DFT results

When V_In–Hf_In in c-In₂O₃ (charge -1, spin 1/2, on the In site with 6 O at a mean 2.18 Å and the In site with 6 O at a mean 2.19 Å, about C1 symmetry, nucleus: In with 6 O at 2.10 to 2.27 Å, 2.22 Å from the atom with the most spin) is calculated with PBEsol on HSE06 geometries (remark: this charge is never the stable one; the isotropic part lacks core polarization), the isotropic part of the ¹¹⁵In hyperfine interaction is -88.8 MHz and the anisotropic ¹¹⁵In hyperfine interaction constant b (A∥ = a + 2b) is -2.32 MHz.